{"compound": "AlRbS2", "space_group": "No. 40", "system": "substitutional phosphorus impurity at the sulfur site (5-fold site), 1 in every 16 substituted", "method": "PBEsol", "net magnetic moment of the simulation cell (spin only) [Bohr magnetons]": 1, "maximum spin magnetic moment on a single atom [Bohr magnetons]": 0.405}
{"compound": "U3BaK4O12", "space_group": "No. 229", "system": "substitutional fluorine impurity at the oxygen site (next to 2 U), 1 in every 24 substituted", "method": "r2SCAN", "net magnetic moment of the simulation cell (spin only) [Bohr magnetons]": 1, "maximum spin magnetic moment on a single atom [Bohr magnetons]": 0.402}
{"compound": "EuAl3B4O12", "space_group": "R32", "system": "F substituting for O (site 2 of 3), 1 in 24", "method": "HISS", "net magnetic moment of the simulation cell (spin only) [Bohr magnetons]": 13}
{"compound": "AgAlS2", "space_group": "P3m1", "system": "Ru substituting for Ag, 1 in 9", "method": "PBEsol", "net magnetic moment of the simulation cell (spin only) [Bohr magnetons]": 3, "maximum spin magnetic moment on a single atom [Bohr magnetons]": 1.648}
{"compound": "thortveitite-type scandium pyrogermanate", "system": "substitutional lead impurity at the scandium site, 1 in every 6 substituted", "method": "PBEsol", "net magnetic moment of the simulation cell (spin only) [Bohr magnetons]": 0.999, "maximum spin magnetic moment on a single atom [Bohr magnetons]": 0.182}
{"compound": "Mn2MgP2O8F2", "space_group": "No. 1", "system": "neutral fluorine-site vacancy (next to 1 Mg and 1 Mn), 30-atom host supercell", "method": "EV93", "net magnetic moment of the simulation cell (spin only) [Bohr magnetons]": 17, "maximum spin magnetic moment on a single atom [Bohr magnetons]": 4.451}
{"compound": "CoNi2Cu3Al6", "space_group": "Cmmm", "system": "Au substituting for Ni, 1 in 4", "method": "r2SCAN", "remark": "doubtful", "net magnetic moment of the simulation cell (spin only) [Bohr magnetons]": 1.562, "maximum spin magnetic moment on a single atom [Bohr magnetons]": 0.943}
{"compound": "MnAc2O2Se2", "space_group": "No. 2", "system": "neutral oxygen-site vacancy, 28-atom host supercell", "method": "PBEsol", "net magnetic moment of the simulation cell (spin only) [Bohr magnetons]": 0.000, "maximum spin magnetic moment on a single atom [Bohr magnetons]": 3.920}
{"compound": "GaVO4", "space_group": "Cmcm", "system": "Ge substituting for Ga, 1 in 6", "method": "r2SCAN+D3(BJ)", "net magnetic moment of the simulation cell (spin only) [Bohr magnetons]": 1, "maximum spin magnetic moment on a single atom [Bohr magnetons]": 0.264}
{"compound": "RhSrKH6", "space_group": "No. 216", "system": "neutral hydrogen-site vacancy, 36-atom host supercell", "method": "TASK", "net magnetic moment of the simulation cell (spin only) [Bohr magnetons]": 1, "maximum spin magnetic moment on a single atom [Bohr magnetons]": 0.337}
{"compound": "HgNaCsS2", "space_group": "No. 12", "system": "neutral hydrogen interstitial, 30-atom host supercell", "method": "LDA", "net magnetic moment of the simulation cell (spin only) [Bohr magnetons]": 0.968, "maximum spin magnetic moment on a single atom [Bohr magnetons]": 0.195}
{"compound": "InCrS3", "system": "neutral Cr-on-In antisite in a sheet, 20-atom cell", "method": "LDA", "net magnetic moment of the simulation cell (spin only) [Bohr magnetons]": 15, "maximum spin magnetic moment on a single atom [Bohr magnetons]": 3.281}
{"compound": "Al4Ga4As7Sb", "space_group": "No. 8", "system": "neutral aluminum-site vacancy (site 4 of 4), 32-atom host supercell", "method": "GAM", "net magnetic moment of the simulation cell (spin only) [Bohr magnetons]": 0.931, "maximum spin magnetic moment on a single atom [Bohr magnetons]": 0.163}
{"compound": "In5GaSe4S2", "space_group": "P3m1", "system": "Cl substituting for S (site 2 of 2), 1 in 6", "method": "r2SCAN+D4", "remark": "doubtful", "net magnetic moment of the simulation cell (spin only) [Bohr magnetons]": 0.375, "maximum spin magnetic moment on a single atom [Bohr magnetons]": 0.028}
{"compound": "Ca2Ta2O7", "space_group": "Fd-3m", "system": "Bi substituting for Ca, 1 in 8", "method": "r2SCAN", "remark": "doubtful: the moment doesn't fit the electron count, so bands are partly filled on this k-mesh", "net magnetic moment of the simulation cell (spin only) [Bohr magnetons]": 0.556, "maximum spin magnetic moment on a single atom [Bohr magnetons]": 0.094}
{"compound": "hexagonal zinc telluride", "space_group": "No. 186", "system": "substitutional iron impurity at the zinc site, dopant: Fe, 5.56%", "method": "PBEsol", "net magnetic moment of the simulation cell (spin only) [Bohr magnetons]": 4, "maximum spin magnetic moment on a single atom [Bohr magnetons]": 3.147}
{"compound": "Al3In3P2As4", "space_group": "No. 156", "system": "substitutional germanium impurity at the phosphorus site (next to 4 Al), 1 in every 6 substituted", "method": "BEEF-vdW", "remark": "doubtful: the moment doesn't fit the electron count, so bands are partly filled on this k-mesh", "net magnetic moment of the simulation cell (spin only) [Bohr magnetons]": 0.551, "maximum spin magnetic moment on a single atom [Bohr magnetons]": 0.077}
{"compound": "2H-gallium(III) phosphide", "system": "substitutional vanadium impurity at the gallium site, 1 in every 18 substituted", "method": "r2SCAN", "net magnetic moment of the simulation cell (spin only) [Bohr magnetons]": 2, "maximum spin magnetic moment on a single atom [Bohr magnetons]": 1.776}
{"compound": "LaAlGeO5", "space_group": "C2/c", "system": "neutral La vacancy, 32-atom cell", "method": "r2SCAN+rVV10", "net magnetic moment of the simulation cell (spin only) [Bohr magnetons]": 3, "maximum spin magnetic moment on a single atom [Bohr magnetons]": 0.721}
{"compound": "4H-SiC", "space_group": "P63mc", "system": "Ni substituting for Si (site 2 of 2), 1 in 16", "method": "PBEsol+SOC", "remark": "doubtful: the moment doesn't fit the electron count, so bands are partly filled on this k-mesh", "net magnetic moment of the simulation cell (spin only) [Bohr magnetons]": 0.809, "maximum spin magnetic moment on a single atom [Bohr magnetons]": 0.366, "largest single-atom μ_orb (magnitude) [Bohr magnetons]": 0.008}
{"compound": "monoclinic fergusonite lutetium niobate", "system": "substitutional bromine impurity at the oxygen site (4-fold site), 1 in every 16 substituted", "method": "SCAN+rVV10", "net magnetic moment of the simulation cell (spin only) [Bohr magnetons]": 1, "maximum spin magnetic moment on a single atom [Bohr magnetons]": 0.703}
{"compound": "Al4AsSb3", "space_group": "No. 121", "system": "neutral antimony-site vacancy (site 3 of 3), 32-atom host supercell", "method": "r2SCAN+rVV10", "remark": "doubtful", "net magnetic moment of the simulation cell (spin only) [Bohr magnetons]": 0.333, "maximum spin magnetic moment on a single atom [Bohr magnetons]": 0.052}
{"compound": "enargite-type copper selenophosphate", "system": "substitutional molybdenum impurity at the phosphorus site, 1 in every 4 substituted", "method": "BEEF-vdW", "net magnetic moment of the simulation cell (spin only) [Bohr magnetons]": 1, "maximum spin magnetic moment on a single atom [Bohr magnetons]": 0.796}
{"compound": "I", "space_group": "C2", "system": "neutral I vacancy (site 1 of 4), 24-atom cell", "method": "r2SCAN+D3(BJ)", "net magnetic moment of the simulation cell (spin only) [Bohr magnetons]": 1, "maximum spin magnetic moment on a single atom [Bohr magnetons]": 0.154}